Calculated properties

## Hf2BN (space group Cmcm)
r²SCAN results
ΔHf: -1.37 eV atom⁻¹

## Ba2Cr3As2O2 (space group I4/mmm)
r²SCAN+rVV10 results
ΔHf: -1.54 eV atom⁻¹